Simulation summary

## slab model of the orthorhombic Pca21 Hf₀.₅Zr₀.₅O₂ (100) surface (free-standing, 6 cation layers), polar axis c, Hf and Zr in alternating planes, 1×2 cell, bare, doped with 2 Nd for Hf and 1 O vacancy per 51 Å² cell, dopants in the outermost cation layer at the face with the lower vacuum level before doping
r²SCAN+rVV10 results
remark: this method missed its lab check; the doped film is only metastable; the doped film is only metastable with the dopants in the middle
segregation energy relative to the film centre, negative if favourable: -0.952 eV per Nd

## substrate-free ultrathin film of anatase-type TiO₂ (parent space group I41/amd, (101) orientation, 6 cation layers), p(2×1), clean surfaces, 2 substitutional Nd at Ti sites with 1 O vacancy per 39 Å² cell, dopants in the surface cation layer
r²SCAN+rVV10 results
remark: this method missed its lab check
segregation energy relative to the film centre, negative if favourable: -0.263 eV per Nd